Computed values

* tetragonal IrO₄Ru (No. 109): PBEsol+DMFT max. long-lived d moment (PM state) 0.350 μ_B, largest unscreened (instantaneous) d-shell local moment 1.498 μ_B, quasiparticle mass enhancement 1/Z 1.262
* orthorhombic FeZr₃(100) surface (No. 63), 8.1 Å thick film: HSEsol (remark: doubtful: the run may have ended in a false, metastable or unconverged electronic or spin state) electronic DOS in a window of about ±0.2 eV centered on the Fermi energy 0.706 states/eV per atom, spin polarization around the Fermi energy -1.92 %
* tetragonal CSi₇(100) surface (No. 121), 7.8 Å thick film: HISS ionization potential (IP) 5.13 eV
* LaP₂Sc, (11-20)-oriented slab, thickness t ≈ 12 Å (ordered-cell indices), Y substitution at the outermost La sites: HSE electron work function 4.11 eV
* monoclinic Pd₃Pt₄Si₈Ti (No. 6), Co_Pt defect (site 3 of 4), site fraction 1/8: GGA-PBEsol electronic DOS in a window of about ±0.4 eV centered on the Fermi energy 0.395 states/eV per atom
* tetragonal Au₃Ca₂Sr(101) surface (No. 123), 3.4 Å thick film: r²SCAN mean nearest-neighbour distance 2.953 Å, film thickness t from the outermost nuclear positions 2.862 Å, smallest interatomic separation 2.911 Å
* cubic F₆K₂NaZn(110) surface (No. 225), 11.7 Å thick film: LDA calculated electronic band gap 0.00 eV
* W3MoSi2C6 (P3m1), neutral W vacancy (site 2 of 3), 48-atom cell: HSE electronic DOS in a window of about ±0.4 eV centered on the Fermi energy 0.307 states/eV per atom
* monoclinic Ag₅Pd₂ (No. 12), neutral V_Pd defect, supercell size: 28 atoms: r²SCAN average outward displacement of the defect's nearest neighbors -0.018 Å, maximum displacement of a host atom from its unrelaxed position 0.030 Å
* cubic CoMo₃ (No. 223): SevenNet-0 (machine-learned potential) isotropic shear modulus μ (Hill approximation) 68.97 GPa, aggregate Young's modulus Y (VRH) 190.8 GPa, C11 430.2 GPa, C12 193.6 GPa, C44 47.30 GPa, highest Γ-point phonon frequency of the simulation cell 274.0 cm-1
* trigonal Sb₂Se₆Sn₃ (No. 162): PET-MAD-S 1.6 (machine-learned potential) formation energy from the elements -0.29 eV/atom
* tetragonal Cl₅Fr₂MoO (No. 107): BEEF-vdW calculated electronic band gap 0.99 eV
* LaScCu4 (P6/mmm): GGA-PBEsol electronic DOS in a window of about ±0.4 eV centered on the Fermi energy 0.686 states/eV per atom
* LaNi3Zn2 (Cmcm), (110) surface, 12.2 Å film: GGA-PBEsol electronic DOS in a window of about ±0.2 eV centered on the Fermi energy 0.671 states/eV per atom
* tetragonal AuPtW(100) surface (No. 129), 5.5 Å thick film: HSE electronic DOS in a window of about ±0.2 eV centered on the Fermi energy 0.446 states/eV per atom
* tetragonal N₄ScZr₄(001) surface (No. 87), 6.8 Å thick film: HSE calculated electronic band gap 0.00 eV
* rhombohedral Al₂Au₄MgSc (No. 166), neutral V_Mg defect, supercell size: 32 atoms: GGA-PBEsol electronic DOS in a window of about ±0.4 eV centered on the Fermi energy 0.388 states/eV per atom
* tetragonal AgNa₂O₄P(100) surface (No. 121), 9.6 Å thick film: HSE calculated Eg^dir 2.662 eV
* orthorhombic Co₄Pd₃(110) surface (No. 71), 10.5 Å thick film: GGA-PBEsol electronic DOS in a window of about ±0.2 eV centered on the Fermi energy 1.008 states/eV per atom, spin polarization around the Fermi energy -63.60 %, maximum local spin moment 1.954 μ_B
* rhombohedral F₆NiRh (No. 148), Pt_Ni defect, site fraction 1/4: r²SCAN+rVV10 ΔE_sub 2.73 eV
* orthorhombic IrTi(010) surface (No. 63), 12.2 Å thick film: GGA-PBEsol surface energy 2.65 J/m2
* tetragonal CeKSe₄(100) surface (No. 125), 12.5 Å thick film: r²SCAN magnetization M 0.17 μB/atom
* LaScC (Pmmn), (010) surface, 4.6 Å film: GGA-PBEsol surface energy 0.96 J/m2
* cubic Cr₄TaTi (No. 216), Zr_Ti defect, site fraction 1/4: PET-MAD-S 1.6 (machine-learned potential) ΔE_sub 0.51 eV
* V2WB6 (P6/mmm), neutral W-on-V antisite, 27-atom cell: LDA electronic DOS in a window of about ±0.4 eV centered on the Fermi energy 0.469 states/eV per atom
* rhombohedral BaGe₂Ni(10-10) surface (No. 166), 11.7 Å thick film: GGA-PBEsol electronic DOS in a window of about ±0.2 eV centered on the Fermi energy 0.466 states/eV per atom
* tetragonal CrRh (No. 123), Pd_Rh defect, site fraction 1/16: LDA electronic DOS in a window of about ±0.4 eV centered on the Fermi energy 1.083 states/eV per atom
* hexagonal AsFe₃P₂Ti₃ (No. 189): GGA-PBEsol volume per atom 12.4 Å^3/atom
* tetragonal Fe₄NiPt₄(100) surface (No. 139), 8.1 Å thick film: GGA-PBEsol electron work function 4.88 eV
* triclinic Au₃Ge₂(010) surface (No. 2), 15.8 Å thick film: LDA (remark: doubtful: it includes the strain energy of another functional's geometry) surface energy 0.99 J/m2
* YAg7Al5 (C2), Ge substituting for Al (next to 6 Ag and 4 Al), 1 in 10: SevenNet-0 (machine-learned potential) ΔE_sub 0.45 eV
* Rh2O3(II)-type diindium trioxide(010) surface, 5.5 Å thick film: HSE06@PBE electron affinity χ 5.59 eV [measured: In2O3 (Ia-3): electron affinity 4.45 eV]